- Fe2MnGa in Immm: r2SCAN with spin-orbit coupling in second variation r2SCAN orbital moment on the atom with the largest magnetic moment 0.004 μ_B
- Fe3SnGe2 in P6/mmm: r2SCAN with spin-orbit coupling in second variation r2SCAN orbital moment on the atom with the largest magnetic moment 0.048 μ_B
- Fe3Ge2Si in P6/mmm: r2SCAN with spin-orbit coupling in second variation r2SCAN orbital moment on the atom with the largest magnetic moment 0.043 μ_B
- MgMnO3 in R-3: r2SCAN with spin-orbit coupling in second variation r2SCAN orbital moment on the atom with the largest magnetic moment -0.015 μ_B